Calculated properties

## Pd grown pseudomorphically on W(110)
r²SCAN+rVV10 results
remark: this method missed its lab check on wetting
per-atom atomization energy of the first adsorbed monolayer, to free atoms and the bare substrate: 5.33 eV
energy cost per atom of placing the first monolayer in the second layer, with the substrate's top layer above it: 1.37 eV

## Co grown pseudomorphically on Fe(110)
r²SCAN+rVV10 results
remark: this method missed its lab check on wetting
per-atom atomization energy of the first adsorbed monolayer, to free atoms and the bare substrate: 5.15 eV
energy cost per atom of placing the first monolayer in the second layer, with the substrate's top layer above it: -0.03 eV

## Pd grown pseudomorphically on Mg(0001)
RPBE results
remark: the same calculation in r2SCAN+rVV10 missed its lab check on wetting
per-atom atomization energy of the first adsorbed monolayer, to free atoms and the bare substrate: 3.44 eV
energy cost per atom of placing the first monolayer in the second layer, with the substrate's top layer above it: -0.70 eV

## Pt grown pseudomorphically on Ir(100)
DFT (PBEsol) results
remark: the same calculation in r2SCAN+rVV10 missed its lab check on wetting; the program warned about an electronic state
per-atom atomization energy of the first adsorbed monolayer, to free atoms and the bare substrate: 6.94 eV